Computed values

1. Sn2Te3 (R-3m), P on the Te site (PTe) (3-fold site), 1 out of 21: r2SCAN (remark: doubtful: it includes the strain energy of another functional's geometry) substitution energy 0.98 eV
2. K3ZrNb2O9 (P-3m1), Ta on the Nb site (TaNb), 1 out of 6: BEEF-vdW (remark: doubtful: it includes the strain energy of another functional's geometry) substitution energy -0.65 eV
3. Ca3Au2Zn2Sb4 (P-3m1), Ba substituting for Ca (12-fold site), 1 in 9: PET-OMat-S (machine-learned potential) substitution energy -0.24 eV
4. Hf2TiS4Se2 (P-3m1), Bi substituting for Se, 1 in 8: rev-vdW-DF2 substitution energy 2.31 eV
5. LuPdSn (P31m), Y on the Lu site (YLu), 1 out of 9: r2SCAN substitution energy -0.19 eV
6. Cd2SSe (P-4m2), Br on the Se site (BrSe), 1 out of 8: PET-OMat-S (machine-learned potential) substitution energy 0.03 eV
7. Ti2AlN MAX phase, P on the N site (PN), 1 out of 8: r2SCAN substitution energy 3.57 eV
8. Hf5Te4 (I4/m), Sn on the Hf site (SnHf) (13-fold site), 1 out of 15: optB88-vdW (remark: doubtful: it includes the strain energy of another functional's geometry) substitution energy 1.69 eV
9. Ti2Ag (I4/mmm), Cu on the Ti site (CuTi), 1 out of 18: r2SCAN+rVV10 substitution energy 0.71 eV
10. Hg2SeTe (P-4m2), Br on the Se site (BrSe), 1 out of 8: PET-MAD-S 1.6 (machine-learned potential) substitution energy -0.64 eV
11. Yb3Si5 (P31m), Ge on the Si site (GeSi) (3-fold site), 1 out of 15: r2SCAN (remark: doubtful) substitution energy 0.10 eV
12. Hf5PtZn4 (P4/mmm), Hg on the Zn site (HgZn) (next to 8 Hf, 1 Pt and 5 Zn), 1 out of 16: PBEsol substitution energy 0.41 eV
13. trigonal GeSb4Te7, Mg on the Sb site (MgSb) (site 1 of 2), 1 out of 16: r2SCAN+rVV10 substitution energy -1.55 eV
14. SnGeSi10 (P3m1), Al substituting for Si (site 9 of 10), 1 in 40: r2SCAN (remark: doubtful) substitution energy 0.32 eV
15. Ti4O5 (I4/m), Cd on the Ti site (CdTi), 1 out of 16: PBEsol substitution energy 4.66 eV
16. stannite Cu2ZnGeS4 (I-42m), Ru substituting for Cu, 1 in 8: PBEsol (remark: doubtful) substitution energy 2.36 eV
17. CaLa2Ag6 (P6/mmm), Zr substituting for La, 1 in 6: SevenNet-l3i5 (machine-learned potential) substitution energy 1.49 eV
18. WMo2S5Te (P3m1), As on the Te site (AsTe), 1 out of 7: SevenNet-0 (machine-learned potential) (remark: doubtful: it includes the strain energy of another functional's geometry) substitution energy -0.36 eV
19. Ga3Bi (P4mm), In on the Bi site (InBi), 1 out of 8: r2SCAN+SOC (remark: doubtful: it includes the strain energy of another functional's geometry) substitution energy -0.32 eV
20. CaB2C2 (I4/mcm), Y substituting for Ca, 1 in 8: r2SCAN substitution energy -0.69 eV
21. Ti4InC2P (P-6m2), Ta on the Ti site (TaTi) (site 2 of 2), 1 out of 16: SevenNet-0 (machine-learned potential) substitution energy 0.36 eV
22. LaInOSe2 (Aem2), Lu substituting for La, 1 in 8: r2SCAN substitution energy 0.65 eV
23. stannite Cu2CdGeSe4 (I-42m), Ag substituting for Cu, 1 in 8: PBEsol substitution energy 0.29 eV
24. Ni2In3 (P-3m1), Ti on the Ni site (TiNi), 1 out of 12: PBEsol (remark: doubtful) substitution energy 1.05 eV